amorphous HfO2 with 6.7 OH per nm², reaction SiMe3(NEt2) → SiMe3* + NEt2* (with one of the surface's OH pulled off it and onto the Si, so that the unit has no bond to the surface; SiMe3(NEt2) = (diethylamino)trimethylsilane), 1.19 nm² cell by r2SCAN+rVV10 (remark: a product has no bond to the surface, and might desorb; one patch of a glass that a learned potential made) -> final-state (FS) bond length of the new Si–O bond 1.65 Å, final-state (FS) bond length of the new N–Hf bond 2.18 Å
Ru (0001), bare, reaction C2F3O2* + H2O → CF3COOH + OH* at a full inhibitor layer of CF3COOH (bound by CF3COOH → C2O2F3* + ½ H2; 6.3 per nm²), surface cell area 1.57 nm², p = 10 Pa by transition-state theory on r2SCAN+rVV10 (remark: this method missed its lab check on layers' densities and losses; the loss may only thin the layer) -> log10 of the net rate per site in s⁻¹ at 150 °C, ignoring competing reactions -1.1, log10 of the net rate per site in s⁻¹ at 250 °C, ignoring competing reactions 0.8, log10 of the net rate per site in s⁻¹ at 350 °C, ignoring competing reactions 0.8, log10 of the net rate per site in s⁻¹ at 450 °C, ignoring competing reactions 0.7
W (110), bare, reaction Si2Cl6 → Si(SiCl3)Cl2* + Cl* at a full inhibitor layer of aniline (bound by aniline → C6H6N* + ½ H2; 2.7 per nm²), less one molecule per cell,, simulation cell cross-section 1.48 nm² by r2SCAN+rVV10 (remark: other bonds change too) -> reacting Si-Cl distance at the transition state 2.65 Å, reacting Si-W distance at the transition state 2.51 Å, reacting Cl-W distance at the transition state 3.49 Å
amorphous SiO2 with 4.1 OH per nm², reaction O-H* + Ir(MeCp)(chd) → O-Ir(chd)* + MeCpH (Ir(MeCp)(chd) = (1,3-cyclohexadiene)(methylcyclopentadienyl)iridium) at a full inhibitor layer of (dimethylamino)trimethylsilane (bound by SiMe3(NMe2) + H* → SiC3H9* + C2H7N; 2.8 per nm²), 1.45 nm² cell, gas at 10 Pa by transition-state theory on optB88-vdW//r2SCAN+rVV10 (remark: not checked against measurements; from a constrained structure, not a true saddle; one patch of a glass that a learned potential made; the final products' energy is unknown; the slab has a lower form; with estimated vibrations) -> log10 of the net rate per site in s⁻¹ at 150 °C, ignoring competing reactions -37.1, log10 of the net rate per site in s⁻¹ at 250 °C, ignoring competing reactions -30.2, log10 of the net rate per site in s⁻¹ at 350 °C, ignoring competing reactions -25.5